Simulation summary

Compound & Case & Method & Remark & Core-level C 1s binding energy (from the vacuum level of the adsorbate-free surface, calibrated to one measured line) [eV] \\
\hline
hydroxylated α-cristobalite SiO2(101) (single silanols, 4.9 OH/nm²) & C atom (bonded to 3 H and C; one of 3 alike) of intact adsorbed Y(MeCp)3, surface coverage 0.61 nm⁻² & r2SCAN ΔSCF on r2SCAN+rVV10 geometries & its lab check passed, but had no case like this & 290.11 \\